Simulation summary

r2SCAN+U and HSE06 predicts that ZnNi4O5 (C2/m) has a static εr of 13.4.

DFT-r2SCAN predicts that gadolinium metaborate (C2/c, No. 15) has a Gd phonon band center of 130 1/cm, a B phonon band center of 886 1/cm and an O phonon band center of 542 1/cm.

DFT-r2SCAN gives TiSnO4 (Cmmm, No. 65) (remark: has imaginary modes; without LO-TO splitting) a highest-frequency Γ mode without LO–TO splitting of 785 1/cm.

r2SCAN+U predicts that Mg6ZnVO8 (P4/mmm, No. 123) (at 300 K) has a phonon frequency below which 50% of the heat is carried for a grain size of 100 nm of 202 1/cm and a phonon frequency below which 90% of the heat is carried for a grain size of 100 nm of 382 1/cm.

DFT-r2SCAN gives CdZnSeS (R3m) a root-mean-square displacement of Cd along one axis at 298 K of 0.138 Å, a root-mean-square displacement of Zn along one axis at 298 K of 0.121 Å, a root-mean-square displacement of Se along one axis at 298 K of 0.121 Å and a root-mean-square displacement of S along one axis at 298 K of 0.104 Å.

r2SCAN+U and HSE06 predicts that SrCoSbO5 (C2/c, No. 15) has a static εr of 17.1.

r2SCAN+SOC gives hole carriers in GeAs2Se4 (R-3m, No. 166) (remark: The undoped crystal's own electrons and holes change the coefficient by 10 μV/K or more up to 10¹⁸ per cm³ at 600 K and up to 10¹⁹ at 900 K, and the second set's often at heavier doping and lower temperature too. Those values hang on the gap, and on giving electrons and holes the same relaxation time. r2SCAN usually makes a gap too narrow. HSE06 gives these bands a gap of 0.75 eV) a thermopower at room temperature for a doping level of 1e+18 cm⁻³ of 565 μV/K, a thermopower at room temperature for a doping level of 1e+19 cm⁻³ of 369 μV/K, a thermopower at room temperature for a doping level of 1e+20 cm⁻³ of 188 μV/K and a thermopower at room temperature for a doping level of 1e+21 cm⁻³ of 70 μV/K.

DFT-r2SCAN gives Zn3BeSe4 (I-42m, No. 121) an rms displacement of Zn along c at 298 K of 0.105 Å, a 298 K rms displacement ⟨u_⊥c²⟩^(1/2) of zinc atoms of 0.105 Å, an rms displacement of Be along c at 298 K of 0.101 Å, a 298 K rms displacement ⟨u_⊥c²⟩^(1/2) of beryllium atoms of 0.102 Å, an rms displacement of Se along c at 298 K of 0.088 Å and a 298 K rms displacement ⟨u_⊥c²⟩^(1/2) of selenium atoms of 0.088 Å.

DFT-r2SCAN predicts that Zr3Cu4Si4 (Immm, No. 71) has a root-mean-square displacement of zirconium atoms along a at 298 K of 0.062 Å, a b-axis RMS displacement of Zr at 298 K of 0.080 Å, an rms displacement of Zr along c at 298 K of 0.061 Å, a root-mean-square displacement of copper atoms along a at 298 K of 0.090 Å, a b-axis RMS displacement of Cu at 298 K of 0.073 Å and an rms displacement of Cu along c at 298 K of 0.092 Å.

r2SCAN+SOC gives holes in BiOSe (I4/mmm) (remark: The undoped crystal's own electrons and holes change the coefficient by 10 μV/K or more up to 10¹⁹ per cm³ at 600 K and up to 10²⁰ at 900 K, and the second set's often at heavier doping and lower temperature too. Those values, of which some even have their sign reversed, hang on the gap, and on giving electrons and holes the same relaxation time. r2SCAN usually makes a gap too narrow. HSE06 gives these bands a gap of 0.86 eV) a thermopower at 600 K for a doping level of 1e+18 cm⁻³ of -10 μV/K, a thermopower at 600 K for a doping level of 1e+19 cm⁻³ of 497 μV/K, a thermopower at 600 K for a doping level of 1e+20 cm⁻³ of 349 μV/K and a thermopower at 600 K for a doping level of 1e+21 cm⁻³ of 154 μV/K.

r2SCAN+SOC predicts that hole carriers in Sr4Al6WO16 (I-43m, No. 217) has a thermopower at 600 K for a doping level of 1e+18 cm⁻³ of 672 μV/K, a thermopower at 600 K for a doping level of 1e+19 cm⁻³ of 474 μV/K, a thermopower at 600 K for a doping level of 1e+20 cm⁻³ of 279 μV/K and a thermopower at 600 K for a doping level of 1e+21 cm⁻³ of 102 μV/K.

DFT-r2SCAN predicts that LiDyS2 (R-3m, No. 166) has a percent change in lattice parameter a per 1% change in volume of 0.25 and a percent change in lattice parameter c per 1% change in volume of 0.49.

HSE06+SOC gives BaAuGa (P213) a ni at room temperature of 6.8e+20 per cm³, a ni at 600 K of 7.1e+20 per cm³ and a ni at 900 K of 7.9e+20 per cm³.

DFT-r2SCAN gives Li8GeO6 (P63cm) a maximum thickness-shear electromechanical coupling coefficient k² of 0.0 %, a maximum e31,f of a clamped film of 0.05 C m⁻² and a (e31,f²/ε)_max of 0.03 GPa.

DFT-r2SCAN gives In2Ti2O7 (C2/m, No. 12) (at 600 K) a force from third-order IFCs as % of that from second-order IFCs at classical thermal displacements of 21, a 4ph percentage of the scattering rate of heat-carrying modes of 18 and a percent of lattice heat conduction due to interband phonon tunneling of 20.

DFT-HSE06 predicts that n-type conduction in Ga7Te10 (R32, No. 155) has a peak thermoelectric power factor per relaxation time at room temperature of 15 ×10¹⁰ W/(m K² s), a peak thermoelectric power factor per relaxation time at 600 K of 23 ×10¹⁰ W/(m K² s) and a peak thermoelectric power factor per relaxation time at 900 K of 26 ×10¹⁰ W/(m K² s).